Calculated properties

1. Al2 Co2 Mn1 Pt2 Ti1 (No. 115): r2SCAN states at the Fermi level 0.26 per eV per atom
2. Pa2 Se7 U2 (No. 44): HSE06 computed band gap 0.22 eV
3. inverse spinel nickel manganite (No. 74): r2SCAN+U formation energy -1.79 eV per atom
4. La2 Pd3 Sc1 Sn4 (No. 115): r2SCAN bulk modulus 89 GPa
5. Br6 Cd1 Cs3 (No. 36): r2SCAN+rVV10 mean Bader charge (Cs) 0.86 e, mean Bader charge (Cd) 1.01 e, mean Bader charge (Br) -0.60 e
6. Au1 Cu1 Si2 Y2 (No. 187): r2SCAN shear modulus 52.9 GPa, Young's modulus 136 GPa, Poisson ratio 0.28, density 6.93 g/cm³, hydrostatic bulk modulus 98.7 GPa, universal anisotropy index 0.55
7. CsCaYCl6 (P312): r2SCAN+rVV10 energy above hull 38 meV/atom, cohesive energy 4.36 eV/atom, density 2.49 g/cm³
8. V2WO6 (P42/mnm): r2SCAN+U bulk modulus 226 GPa
9. Rb3Pb2US6 (C2/m): r2SCAN+rVV10 mean electron effective mass 4.20 electron masses
10. Ag1 C1 Cr1 Sc2 (No. 123): r2SCAN absorption of a small sphere in water (400 to 700 nm) 19 μm²/μm³, absorption of a small sphere in water (700 to 1350 nm) 7.0 μm²/μm³
11. Au3 Ca2 (No. 71): r2SCAN nearest neighbours (Au–Au) 2.78 Å, nearest neighbours (Ca–Au) 3.03 Å
12. SrFe6Ge6 (P6/mmm): r2SCAN mean Bader basin volume (Sr) 15.1 Å³, mean Bader basin volume (Fe) 12.2 Å³, mean Bader basin volume (Ge) 17.2 Å³
13. Ba2 Ca1 Pb1 Se4 (No. 10): r2SCAN+rVV10 distance to the next valence band 0.48 eV
14. N4 Rh1 Ti6 (No. 63): r2SCAN unscreened plasma energy of free electrons 3.16 eV, least unscreened plasma energy over polarisations 2.54 eV, lowest plasmon 11.88 eV, plasmonic quality −ε1/ε2 at 633 nm 0.28, sunlight absorbed by an opaque piece 40 %, daylight through a 10 nm film 28 %
15. C$_{13}$H$_{11}$NO$_4$ (No. 2): r2SCAN+rVV10 shifted to the HSE06 gap computed onset above band gap 0.05 eV, onset of direct absorption at 10 per μm 2.99 eV, direct absorption at 589 nm 0.00 per μm, efficiency of an ideal solar cell 0.5 μm thick by direct absorption 4.2 %
16. Cl15 Mn1 Pa6 (No. 42): r2SCAN+U+rVV10 effective density of valence states at 300 K 1.5e+20 per cm³, distance to the next valence band of its spin 0.09 eV, distance to the valence top of the other spin 0.27 eV
17. Mg3 Ni4 P4 (No. 71): r2SCAN volume 13.2 Å³ per atom
18. Bi1 Pd2 Sb1 (No. 187): r2SCAN absorption of a small sphere in water (400 to 700 nm) 21 μm²/μm³, absorption of a small sphere in water (700 to 1350 nm) 2.9 μm²/μm³
19. Au1 Ba1 La1 Si3 (No. 69): r2SCAN mean interband ε2 from 800 to 2500 nm 17
20. Fe6 Si5 (No. 12): r2SCAN net magnetic moment 0.98 μB per atom
21. Cd1 F6 Mg1 Rb1 (No. 12): r2SCAN computed band gap 0.55 eV
22. Cr3 Ga1 Mn2 O8 (No. 166): r2SCAN+U mean Bader charge (Mn) 1.50 e, mean Bader charge (Ga) 1.98 e, mean Bader charge (Cr) 1.85 e, mean Bader charge (O) -1.32 e
23. Co1 Mg1 Sc2 (No. 123): r2SCAN volume 19.8 Å³ per atom
24. Sb4 Sc5 Te1 (No. 71): r2SCAN+rVV10 absorption of a small sphere in water (400 to 700 nm) 12 μm²/μm³, absorption of a small sphere in water (700 to 1350 nm) 5.7 μm²/μm³